Computed values

Calculations on a surface Mo atom (bonded to 10 Mo, and to C and Si of the adsorbate; 0.2 Å above the adsorbate-free surface's top heavy atom) beside reacted SiMe2(NMe2)2 (split into C5H15N2Si (on Mo) and CH3 (on Mo)) on adsorbate-free Mo(110) (surface concentration Γ = 0.89 nm⁻²) with r2SCAN+rVV10 (remark: other products may be lower) yield a min. Mo-Mo bond distance of 2.71 Å, a largest bond length d(Mo–Mo) of 3.21 Å, an interatomic distance of the Mo-C bond (substrate to adsorbate) of 2.36 Å and an interatomic distance of the Mo-Si bond (substrate to adsorbate) of 2.65 Å.